Simulation summary

| Crystal | System | Functional | Result | experimental value |
|---|---|---|---|---|
| ordered Mg<sub>0.5</sub>Zn<sub>0.5</sub>Cl<sub>2</sub> | two-dimensional structure | DFT (PBE) | calculated VBM–CBM gap 4.77 eV | - |
| L10 iron palladium | - | DFT (PBEsol) | cell length a 2.663 Å; c-axis lattice parameter 3.710 Å; ρ 10.24 g cm⁻³; mean nearest-neighbour distance 2.643 Å | a = 2.73, c = 3.73 Å (L1_0, small primitive tetragonal cell) |